First-principles data

Within LAK on r²SCAN geometries, an O atom (bonded to 3 In; 2.72 Å from the defect) at an O vacancy holding two H (charge +2; as one H on metal and a hydroxyl; the missing O was bonded to 2 In and 1 Ga; nearest metals Ga at 1.9 Å, In at 2.0 Å, In at 2.3 Å, Ga at 3.3 Å and Zn at 3.6 Å) in amorphous InGaZnO4 (cooled at 3 K/ps) (remark: such values missed their lab check; a learned potential made the glass) is found to have an oxygen-17 quadrupolar coupling C_Q of 3.09 MHz.